First-principles data

1. Hf3Zr2N4(110) surface (space group C2/m, monoclinic), 12.1 Å thick: vdW-DF-C09 average DOS within approximately ±0.2 eV of the Fermi level 0.522 states/eV per atom
2. HfZrAg (space group P4/mmm): GGA-PBEsol average DOS within approximately ±0.2 eV of the Fermi level 0.517 states/eV per atom